At the DFT (r2SCAN) level, B in Si(001) at −2% strain under I at Δμ = −0.32 eV shows a surface energy per unit area of 0.706 J m-2, a threshold chemical potential for clearing of -1.05 eV, a margin to a phase boundary of 0.61 eV and an E_seg of 0.101 eV.